r2SCAN+rVV10 gives the band of the bend of OH bonded to two Hf (mixed with the Hf-O stretch of OH bonded to two Hf; the 4th highest in wavenumber of 4 such; one mode per cell) at the reacting site after the step O-H* + HfCl4 → O-HfCl3* + HCl on amorphous HfO2 surface with 6.7 OH groups per nm² (1.2 nm² cell) (remark: one small patch, and a learned potential made the glass; the product may have lower forms) a band composition (share of the assigned motion) of 67 %. HISS predicts that the Si_As–V_As complex in gallium arsenide (GaAs) (net spin 1 μB at charge +1 and 0 μB at charge 0) (remark: one charge is never the lowest (negative U)) has a total mass-weighted distortion ΔQ (+1/0) of 9.16 amu^½ Å and a maximum displacement of any atom between the q = +1 and q = 0 geometries of 0.82 Å. r2SCAN with HSE06 band edges predicts that Mg on Ga's site in GaAl3P4 [P-43m] (an ordered alloy, in the growth that favours it most, with chemical potentials relative to the elements of -1.25 eV for Mg and -0.86 eV for Ga) (remark: not checked against measurements) has an energy of formation for net charge -1 with the electron chemical potential at the VBM of 1.79 eV and a formation energy with the Fermi level at midgap of 0.64 eV. r2SCAN+rVV10 gives the band of the bend of CH bonded to two C and Mg (the 3rd highest in wavenumber of 4 such; 2 modes per cell) at the reacting site after the step O-SiMe3* + MgCp2 → O-Mg(C5H5)* + Si(C5H5)Me3 (earlier: SiMe3(NMe2) binds at O-H and loses NMe2 as HNMe2) on α-cristobalite SiO2(101) with 4.9 single silanols per nm² (1.6 nm² cell) (remark: not checked against measurements; the product may have lower forms) an infrared intensity I_⊥ (per cell, field perpendicular to the surface plane) of 4.3 km/mol. r²SCAN gives a defect pair of a substitutional vanadium impurity at the silicon site and hydrogen at an interstitial site in 4H-silicon carbide (on the hexagonal site of Si, net spin 2 μB at charge 0 and 1 μB at charge -1, in a metastable form at charge 0) (remark: this method missed its lab check) an ε(0/-) − E_v of 1.44 eV and an E_c − ε(0/-) of 1.17 eV. RPBE ΔSCF on r2SCAN+rVV10 geometries gives a C atom (bonded to 3 H and N; C-N 1.45 Å; one of 4 alike) of intact adsorbed ZrCp(NMe2)3 on Ir(111)-(2×2) with 0.25 ML of O in fcc sites (coverage 0.98 per nm²) (remark: not checked against measurements; the hole is probably overscreened in this small cell; a charge-transfer final state, so the main line may lie higher) a C 1s XPS chemical shift vs. C bonded to 3 H and N in gas-phase CpZr[N(CH3)2]3 (adsorbate-free surface work function added) of 0.18 eV. CCSD(T)//ωB97X-D3(BJ) predicts that the gas-phase dissociative ionization e⁻ + SbCl3(py) → SbCl2(py) + Cl⁺ + 2 e⁻ (py: pyridine) (remark: not checked against measurements) has a 0 K thermochemical threshold energy of 16.36 eV. RPBE on r2SCAN geometries gives the recoil ejection of O from the surface of clean Cu(111) + 6.1 O/nm² (kick along the outward normal to the O atom, which has 3 O-Cu bonds to the surface and is outermost, 0.66 nm² cell at 0 K) (remark: the same calculation in r2SCAN missed its lab check on differences between elements' cohesive energies) a frozen-geometry removal energy E_rem of neutral O of 3.98 eV. r2SCAN+rVV10 predicts that Mg-Mo co-doped m-ZrO2 (P21/c), 6.25 cat% Mg and 6.25 cat% Mo (stress-free, one quasi-random Zr28Mg2Mo2O64 cell) (remark: not checked against measurements) has a Hill-averaged bulk modulus of 156 GPa and a Hill-averaged shear modulus of 85 GPa. r²SCAN gives an In atom (neighbours O at 1.98, 1.99, 2.08 and 2.10 Å; nearest metal In at 3.20 Å; 5.45 Å from the defect) at an O vacancy holding one H (charge 0; as H on metal; the missing O was bonded to 2 In and 1 Ga; nearest metals Ga at 2.1 Å, In at 2.4 Å, In at 2.8 Å, In at 3.2 Å and In at 3.5 Å) in amorphous mixed oxide of indium, gallium and zinc in the atomic proportions 10:1:1 (remark: a learned potential made the glass; it may ionize in a larger cell; this form is never the stable one in HSE06) a local s spin magnetization inside the PAW sphere of 0.003 electrons, an on-site p spin magnetisation within the PAW radius of -0.001 electrons and a d contribution to the atomic spin moment inside the PAW sphere of 0.000 electrons. r²SCAN gives platinum cobalt oxide (PtCoO2) [R-3m] (delafossite structure, in shear on (0001) along [01-10], other stresses relaxed) a strain along the plane normal under 38.5% shear of 0.6 % and a strain along the plane normal under 42% shear of 6.0 %. BEEF-vdW on rescaled rev-vdW-DF2 geometries gives B diffusion into the Si/Ti-terminated Ti5Si3(0001) surface (2.1 B atoms/nm², from its most stable site up to 2.15 Å deep to that 2.15 to 4.3 Å deep) (remark: not checked against measurements) an effective barrier for the overall process, ZPE not included of 3.43 eV. HSE gives the C_Si–C_Si complex in beta-silicon nitride (net spin 1 μB at charge -1 and 0 μB at charge -2, in a metastable form at charge -1) (remark: one charge is never the lowest (negative U); the carrier changes its orbital on the way; from an extrapolated curve; such barriers missed their lab check, and real ones can be far lower) a classical barrier to hole trapping by the defect in charge state -2, from configuration-coordinate curves of 0.17 eV. PBE0-D3(BJ)//ωB97X-D3(BJ) predicts that the product complex of the gas-phase protolysis Mo((CH3)3CN)2(N(CH3)2)2 + CH3OH → Mo((CH3)3CN)2(N(CH3)2)(CH3O) + HN(CH3)2 (singlet) (remark: not checked against measurements) has an enthalpy minus the summed enthalpies of the isolated reactants, all at 298 K of -57.5 kJ/mol. r2SCAN on HSE06 geometries predicts that Ca on Al's site next to interstitial Cu in α-Al2O3 [R-3c] (charge +1, spin 1/2, about C1 symmetry, nucleus: Cu with 6 O at 1.86 to 2.03 Å and 2 Al at 2.23 to 2.27 Å, part of the defect and with the most spin) (remark: not checked against measurements) has a C_Q(⁶³Cu) of -104 MHz. r2SCAN+rVV10 predicts that (001)-oriented polar orthorhombic Hf0.5Zr0.5O2 (space group Pca2_1) between short-circuited (110)-oriented tungsten electrodes (8 cation planes thick, ordered alloy, bcc W strained to fit the film, abrupt single-domain model, polarization counted from cubic fluorite, polarized from bottom to top, with one added O atom between cation planes 5 and 6 from the bottom, one per 79 Å², neutral cell, planes counted from the interface that the polarization points away from) (remark: not checked against measurements) has an out-of-plane polar offset Δz(cation–anion) at cation plane 2 of 0.32 Å, an out-of-plane polar offset Δz(cation–anion) at cation plane 3 of 0.33 Å, an out-of-plane polar offset Δz(cation–anion) at cation plane 4 of 0.34 Å, an out-of-plane polar offset Δz(cation–anion) at cation plane 5 of 0.34 Å, an out-of-plane polar offset Δz(cation–anion) at cation plane 6 of 0.23 Å and an out-of-plane polar offset Δz(cation–anion) at cation plane 7 of 0.19 Å.